crystal & symmetry & case & method & remark & result & measured \\
\hline
K2SnCl2I4 & C2/m & - & PBEsol & - & lowest zone-center optical phonon frequency (negative if imaginary) -28.33 cm-1 & - \\
Mg6TeS5 & P31m & - & r2SCAN & - & electron effective mass 0.27 mₑ & - \\
barium & Im-3m & under biaxial strain of -1.5% in the (001) plane & PBEsol & - & in-plane ρλ product 23.06 10⁻¹⁶ Ω m²; product of resistivity and electron mean free path along the c direction 21.72 10⁻¹⁶ Ω m²; strain energy 0.862 meV/atom; average of the two in-plane principal stresses (tension taken as positive) -0.166 GPa & - \\
CsKMg2Sb2 & P4mm & - & PBEsol & - & electron effective mass 0.28 mₑ & - \\
Mn2RuC6As6 & P-31m & - & N12 & - & maximum atom-resolved spin moment 3.748 μB & - \\
YPt3P & I4mm & - & PBEsol & - & formation energy per atom -1.0 eV/atom & - \\
HfNbVN3 & Cm & - & HSE12s & - & density of states N(E) averaged over approximately EF ± 0.2 eV 0.492 states/eV per atom & - \\
ZrSi2O6 & P-31m & - & PBEsol & - & elastic stiffness constant C13 158.7 GPa; elastic stiffness constant C33 385.5 GPa; elastic stiffness constant C44 154.9 GPa; Poisson's ratio (Voigt–Reuss–Hill average) 0.265; longitudinal wave velocity of the polycrystalline aggregate 9.689 km s⁻¹; transverse sound velocity vt of the polycrystalline aggregate 5.477 km s⁻¹ & - \\
Si4C3Ge & I-42m & uniaxial strain ∥ [110]: +0.5% & PBEsol & - & V/N 13 Å3/atom & - \\
zincblende cadmium selenide & F-43m & - & r2SCAN & - & calculated Eg 1.0 eV & band gap 1.7 eV (zincblende, 300 K) \\
Y2AuGe & Amm2 & at the lattice parameters of Y2PdGe & PET-OMat-S (machine-learned potential) & without LO-TO splitting & highest phonon wavenumber at q = 0 (without LO–TO splitting) 193 cm-1 & - \\
BaGeSb & P-6m2 & - & MS2 & doubtful & density of states N(E) averaged over approximately EF ± 0.2 eV 0.486 states/eV per atom; mean magnitude of the group velocity on the Fermi surface 6.328 10⁵ m/s & - \\
Na2LiAg2AuC6 & C2 & - & HSE06 & - & bulk modulus B0 34 GPa & - \\
MgCdTeS & Pm & - & PBEsol & - & V/N 28 Å3/atom & - \\
Ca2LiO2Br & R-3m & - & PBEsol & - & elastic stiffness constant C13 30.71 GPa; elastic stiffness constant C33 111.6 GPa; elastic stiffness constant C44 10.91 GPa; Poisson's ratio (Voigt–Reuss–Hill average) 0.341; longitudinal wave velocity of the polycrystalline aggregate 5.435 km s⁻¹; transverse sound velocity vt of the polycrystalline aggregate 2.673 km s⁻¹ & - \\
LaAuGa6 & P4/mmm & - & HSE06 & - & formation energy per atom -0.5 eV/atom & - \\
YTlGeCl6 & P312 & - & HSE06 & - & electron effective mass 1.72 mₑ & - \\
BaSrSe2O6 & R-3 & +1.5% uniaxial strain along [1-100] & PBEsol & - & static relative permittivity 11 & - \\
CsYHgF6 & P312 & uniaxial strain ∥ [0001]: -1% & r2SCAN & - & static relative permittivity 7 & - \\
NaSbSe2 & R-3m & on the lattice of NaGdSe2 & WC & - & calculated lowest direct bandgap 0.803 eV & unstrained NaSbSe2 (Fm-3m): band gap 1.3 eV (298 K, approximate) \\
Lu3GeSe2 & Immm & - & HSE06 & - & density of states N(E) averaged over approximately EF ± 0.2 eV 0.211 states/eV per atom; G_Hill 53.65 GPa; isotropic Young's modulus in the Voigt–Reuss–Hill (VRH) scheme 131.2 GPa; Poisson's ratio (Voigt–Reuss–Hill average) 0.223; longitudinal wave velocity of the polycrystalline aggregate 4.076 km s⁻¹; transverse sound velocity vt of the polycrystalline aggregate 2.434 km s⁻¹ & - \\
V3Mo & P4/mmm & - & HSE06 & - & calculated Eg 0.0 eV & - \\
chromium aluminum carbide & C2/m & - & HSE06 & - & calculated Eg 0.0 eV & Cr2AlC (MAX phase, P63/mmc): band gap 0 eV (a metal, no gap) \\
CoNiGa2 & P4/mmm & - & r2SCAN & - & ρ_calc 8.986 g/cc; mean NN distance 2.490 Å; lattice parameter along the a axis 4.019 Å; c 2.941 Å; average nearest-neighbor distance at the 8-coordinate Ga site 2.490 Å & - \\
MoWO6 & Pma2 & - & HISS & doubtful & electron effective mass 0.43 mₑ & - \\
Al6P2AsSb3 & P3m1 & under biaxial strain of +1.5% in the (11-20) plane & r2SCAN & - & lowest zone-center optical phonon frequency (negative if imaginary) 38.24 cm-1 & - \\
MoRu2Ni & P-6m2 & under 3 GPa pressure & r2SCAN & - & room-temperature resistivity 28 uOhm cm & - \\
Ti4SnGeAs2Te4 & I-42m & under 1.5 GPa pressure & LDA & - & density of states N(E) averaged over approximately EF ± 0.4 eV 0.504 states/eV per atom & - \\
Ca2NI & P6_3/mmc & +3% biaxial strain parallel to (10-10), zero out-of-plane strain & r2SCAN & - & static relative permittivity 16 & - \\
ScRhCuSi2 & I-4m2 & - & HSE06 & - & density of states N(E) averaged over approximately EF ± 0.2 eV 0.494 states/eV per atom & - \\
β-molybdenum diboride & R-3m & under 2.5 GPa pressure & PBEsol & - & density of states N(E) averaged over approximately EF ± 0.2 eV 0.306 states/eV per atom & - \\
CeTeCl & P4/nmm & - & HSE06 & - & net magnetization 0.3 μ_B/atom & - \\